compound & space group & case & functional & remark & result \\
\hline
gallium monoarsenide & - & gallium vacancy defect next to an interstitial hydrogen atom, q = -2 & DFT (r2SCAN) & such values missed their lab check; one k-point can split like atoms by about 0.3 eV & As 3d XPS binding energy shift from the pristine host (initial-state approximation, one atom 2.1 Å away from the defect center) -0.26 eV; As 3d XPS binding energy shift from the pristine host (initial-state approximation, one atom 2.4 Å away from the defect center) -1.10 eV; initial-state As 3d BE shift vs. the perfect crystal (avg. of 2 atoms, 2.5 Å from defect center) -1.13 eV \\
CuAu-I ordered InGaAs2 & P-4m2 & vacancy of As next to interstitial H, In and Ga in alternate (001) planes (the real alloy is mostly random), charge 0 & DFT (r2SCAN) & such values missed their lab check; one k-point can split like atoms by about 0.3 eV & initial-state As 3d BE shift vs. the perfect crystal (avg. of 2 atoms, 3.7 Å from defect center) -0.08 eV; As 3d XPS binding energy shift from the pristine host (initial-state approximation, one atom 3.8 Å away from the defect center) -0.13 eV; initial-state As 3d BE shift vs. the perfect crystal (avg. of 2 atoms, 3.9 Å from defect center) 0.14 eV; initial-state As 3d BE shift vs. the perfect crystal (avg. of 2 atoms, 4.1 Å from defect center) 0.24 eV; initial-state As 3d BE shift vs. the perfect crystal (avg. of 2 atoms, 4.3 Å from defect center) -0.09 eV; As 3d XPS binding energy shift from the pristine host (initial-state approximation, one atom 4.7 Å away from the defect center) 0.15 eV \\
cubic boron monoarsenide & No. 216 & boron-site tin, q = +1 & DFT (r2SCAN) & such values missed their lab check & initial-state As 3d BE shift vs. the perfect crystal (avg. of 4 atoms, 2.4 Å from defect center) 0.53 eV \\
aluminium arsenide & - & aluminum-site silicon, q = +1 & DFT (r2SCAN) & such values missed their lab check & initial-state As 3d BE shift vs. the perfect crystal (avg. of 4 atoms, 2.4 Å from defect center) 0.83 eV \\